Calculated properties

NbRuB (space group Cmcm), (010) surface
functional: DFT (r2SCAN)
remark: on (010), next to Ru
r2SCAN activation energy for dissociation of adsorbed H2O: 0.65 eV
energy of the H2O dissociation transition state with the r2SCAN functional: -0.257 eV
E_ads(dissociated H2O, adjacent fragments, r2SCAN): -1.71 eV

Y2GaSn (space group #11), (10-1) surface
functional: DFT (r2SCAN)
remark: on (10−1), O next to Y, H to Ga and Y
r2SCAN activation energy for dissociation of adsorbed H2O: 0.43 eV
E_ads(dissociated H2O, adjacent fragments, r2SCAN): -2.16 eV
energy of the H2O dissociation transition state with the r2SCAN functional: -0.452 eV

Mn5FeCo6 (space group #65), (010) surface
functional: DFT (r2SCAN)
remark: on the MnFeCo2 side of (010), O next to Co and Mn, H to Co, Fe and Mn
r2SCAN activation energy for dissociation of adsorbed H2O: 0.58 eV
energy of the H2O dissociation transition state with the r2SCAN functional: 0.081 eV

Sr3Cu2Ga3 (space group #12), (001) surface
functional: DFT (r2SCAN)
remark: on the Sr side of (001), O next to Sr, H to Ga and Sr
r2SCAN activation energy for dissociation of adsorbed H2O: 0.18 eV
energy of the H2O dissociation transition state with the r2SCAN functional: -0.671 eV
E_ads(dissociated H2O, adjacent fragments, r2SCAN): -2.89 eV